Simulation summary

Within PBEsol on r2SCAN geometries, Be on Ta's site in Ta2N in P-31m (remark: not checked against measurements) is found to have a Be impurity formation energy, referenced to bulk Be and bulk Ta of 2.30 eV.
Mo on Al's site in α-Al2O3 in R-3c (charge +1, spin 1, about C1 symmetry, nucleus: Mo with 6 O at 1.94 to 2.05 Å, part of the defect and with the most spin) was studied in r2SCAN on HSE06 geometries, where its spin-up minus spin-down electron count in the atom's Voronoi cell equals 1.560 electrons.
Within rev-vdW-DF2 on r2SCAN+rVV10 geometries, one Xe atom in amorphous SiBCN containing 8 atomic percent hydrogen (modeled as Si28B24N54C8H10) (at one cell's bottleneck, in a ring of 5 Si, 4 B, 1 C and 8 N atoms, centred 1.65 Å from the nearest atom of the undisturbed glass, closest contact Xe to H 2.00 Å) (remark: not checked against measurements; the glass is a bond-switching model) is found to have a gas permeation barrier, taken as the maximum insertion energy along the easiest path through the glass with respect to the free gas of 2.01 eV and a migration energy Em (deepest site to the peak of the lowest-barrier path across the glass) of 2.20 eV.
Within harmonic transition-state theory on RPBE//rev-vdW-DF2, the reaction MoO(acac)2(OH)* → MoO2(acac)2* + H* on Mo(111) (acac: acetylacetonate) (remark: the barrier may be far too high, as the path may not begin at the reactant's lowest pose) is found to have a log10 of the reverse rate constant in s⁻¹ at 300 °C, per site at unit coverages of 0.4.
Within transition-state theory on RPBE with PBEsol's prefactor, a single silver adatom at the B-type step edge, with its triangular microfacet, on zirconium (0001) (remark: the same calculation in r2SCAN+rVV10 missed its lab check on barriers; the program warned about an electronic state; the slab's magnetism may be an artefact; the prefactor is assumed, and may be tenfold off) is found to have a frequency per pathway of exchange descent at the step edge at 25 °C of 5200 s⁻¹, a frequency per pathway of exchange descent at the step edge at 100 °C of 250000 s⁻¹, a frequency per pathway of exchange descent at the step edge at 250 °C of 2.1e+07 s⁻¹ and a frequency per pathway of exchange descent at the step edge at 400 °C of 2.5e+08 s⁻¹.
inward diffusion of N at the Si/Ti-terminated C54-TiSi2(131) surface (axes a < b < c, 1.4 N atoms/nm², from its most stable site up to 2.15 Å deep to that 2.15 to 4.3 Å deep) was studied in rev-vdW-DF2 (remark: not checked against measurements; not the effective barrier, as the route passes a lower minimum that would trap the atom), where its energy of the saddle point relative to the starting site, without zero-point energy equals 1.23 eV.
Within HSE06 hybrid DFT, Al on As's site in zinc-blende AlAs in F-43m (net spin 2 μB at charge 0 and 1 μB at charge -1) is found to have a mass-weighted displacement ΔQ between charge states 0 and -1 of 2.85 amu^½ Å and a maximum atomic displacement between charge states 0 and -1 of 0.20 angstrom.
Within CCSD(T)//ωB97X-D3(BJ), the gas-phase dissociative electron attachment e⁻ + GeMe(OMe)2 → GeMe(OMe)⁻ + OCH3 (remark: not checked against measurements) is found to have a thermodynamic energy threshold E_thr at 0 K of 1.83 eV.
A complex of a substitutional Hf impurity at the Zr site and a substitutional Ta impurity at the Zr site (Hf_Zr–Ta_Zr) in monoclinic zirconium oxide (charge 0, spin 1/2, about C1 symmetry, nucleus: Ta with 7 O at 2.01 to 2.24 Å, part of the defect and with the most spin) was studied in PBEsol on HSE06 geometries (remark: transition-metal guests' couplings missed their lab check; much of the isotropic part may be the PAW potential's error; the PAW potential made test molecules' isotropic parts too large; the orbital term is left out, and may be large; the isotropic part lacks core polarization), where its ¹⁸¹Ta isotropic hyperfine constant a equals -217 MHz.
monoclinic (P21/c) HfO2 with Y on 6.25% of the cation sites and compensating vacancies on 1.56% of the O sites (clamped to the polar phase's (001) plane at -2% biaxial strain, in its own lowest orientation, one quasi-random Hf30Y2O63 cell) was studied in DFT (PBEsol) (remark: not checked against measurements), where its relative energy with respect to the ferroelectric Pca2_1 film equals -36.9 meV per formula unit.
An O atom (neighbours In at 2.00 Å (which has 5 O), In at 2.07 Å (6 O), In at 2.09 Å (5 O)) in InGaZnO4 in a low-density amorphous state at 4.75 g/cm³ (defect-free, melt-quenched sample 5, broadened by 1 eV, energy scale aligned to the experimental peak of ZnO) was studied in r2SCAN with half a core hole (remark: such values missed their lab check; a learned potential made the glass), where its X-ray absorption onset E_onset at the O K edge (0.25 Mb criterion) equals 531.57 eV, its intensity-weighted mean energy of the O K-edge absorption (528–548 eV) equals 538.67 eV, its energy position of peak 1 of 3 in the O K-edge X-ray absorption near-edge structure equals 534.3 eV, its E_peak (O K-edge XAS, 2nd of 3 peaks) equals 536.6 eV and its energy of the 3rd of 3 absorption maxima at the oxygen K edge equals 540.1 eV.
Within r2SCAN ΔSCF on r2SCAN+rVV10 geometries, a C atom (in CHO2; bonded to H and 2 O) of reacted HCOOH (split into CHO2 (on In) and H (on O)) on fluorinated bixbyite In2O3(111), with 3.4 bridging F per nm² (coverage 0.56 per nm²) (remark: not checked against measurements; other products may be lower; less sure, as electrons probably drifted into a level that the hole pulls down) is found to have a ΔBE(C 1s) vs. C bonded to H and 2 O in HCOOH(g) of -1.44 eV and a ΔEFS(C 1s) relative to C bonded to H and 2 O in gaseous HCOOH of -2.04 eV.